DFT results

Q: What does r2SCAN+U give for Mo2 Na1 O15 P3 Rh1 Tl1 (P2_1/m)?
A: The FM stabilisation energy against the most favourable competing order is -69.4 meV per magnetic atom.

Q: What does r2SCAN+rVV10 give for Cd3 Fe2 Li5 Mn2 Rb7 Se14 (C2)?
A: The FM stabilisation energy against the most favourable competing order is -297 meV per magnetic atom.

Task: estimate the r2SCAN+U result for Na2 Ni2 O12 S3 (C2/c).
Answer: FM stabilisation energy against the most favourable competing order -5.1 meV per magnetic atom

Q: What does r2SCAN give for Be3 Mn1 (I4/mmm) (remark: the magnetic order is undecided)?
A: The FM stabilisation energy against the most favourable competing order is 0.0 meV per magnetic atom.